When Hf₂ZrSeS₅ [Cm] is calculated with r2SCAN, the orientationally averaged effective hole mass (harmonic average) is 0.868 m_0, the highest Γ-point phonon frequency of the simulation cell is 394.7 1/cm and the ΔH_mix relative to Hf₂ZrS₆ (Cm) and Hf₂ZrSe₆ (Cm) is 0.619 meV/atom.

We ran PBEsol on ordered Mg₂Si₀.₅Ge₀.₅O₄ [P3m1] and found that its orientationally averaged effective hole mass (harmonic average) is 3.539 m_0, its modulus of rigidity (Hill average) is 64.46 GPa, its modulus of elasticity (Hill average) is 163.0 GPa, its highest Γ-point phonon frequency of the simulation cell is 927.1 1/cm, its ΔH_mix relative to Mg₂SiO₄ (P3̄m1) and Mg₂GeO₄ (P3̄m1) is 1.180 meV/atom and its ν (Hill average) is 0.265.

When Al₅As₃Se₃ [Pmm2] is calculated with LDA, the orientationally averaged effective hole mass (harmonic average) is 0.797 m_0.

When NaInTe₂ [P4̄m2] is calculated with PBEsol (remark: doubtful), the orientationally averaged effective hole mass (harmonic average) is 0.985 m_0.

When HgTl₂SnI₄ [C2/m] is calculated with OFR2, the orientationally averaged effective hole mass (harmonic average) is 0.525 m_0.

We ran LDA on ordered Al₀.₅In₀.₅Te₀.₅S₂.₅ [P1] (remark: doubtful) and found that its orientationally averaged effective hole mass (harmonic average) is 1.611 m_0.

When Sc3H2FBr3I3 [Cm] is calculated with LDA (remark: doubtful), the orientationally averaged effective hole mass (harmonic average) is 0.906 m_0.

When CsTl₂BiF₆ [R3] is calculated with N12 (remark: doubtful), the orientationally averaged effective hole mass (harmonic average) is 3.164 m_0.

When Na2PbGeCl6 [R3] is calculated with r2SCAN+rVV10, the orientationally averaged effective hole mass (harmonic average) is 0.989 m_0.

When SnHgZn₃S₃Te₂ [Cm] is calculated with r2SCAN+rVV10, the orientationally averaged effective hole mass (harmonic average) is 0.384 m_0.

We ran LDA on SrSnF₆ [R3̄] (remark: doubtful) and found that its orientationally averaged effective hole mass (harmonic average) is 2.300 m_0.

When Zn2Sn2Se3Te [Cm] is calculated with PBEsol (remark: doubtful: the gap is so narrow that the bands may be inverted), the orientationally averaged effective hole mass (harmonic average) is 0.218 m_0.

When Ca₃In₂As₄ [C2/m] is calculated with PBEsol (remark: doubtful), the orientationally averaged effective hole mass (harmonic average) is 0.212 m_0.

We ran optB86b-vdW on wolframite-type magnesium molybdate and found that its orientationally averaged effective hole mass (harmonic average) is 2.929 m_0.

We ran HSE06 on Ba3GeO5 [P-43m] (remark: doubtful) and found that its orientationally averaged effective hole mass (harmonic average) is 1.026 m_0.

When ScInSSe [R3m] is calculated with SCAN+rVV10, the orientationally averaged effective hole mass (harmonic average) is 0.326 m_0.